Formula; Space group; Case; Method; Remark; Result
Au₂CuMo; P4/mmm, no. 123; -; r2SCAN meta-GGA; -; lowest optical-branch frequency at the BZ center (negative for an imaginary mode) 75.97 cm^-1
Al2SnSe; I-42d; +1% biaxial strain in the (110) plane; DFT (PBEsol); doubtful; "orientationally averaged electronic relative permittivity ε_r,∞ 13.82; n_avg (long-wavelength limit, mean over directions) 3.718"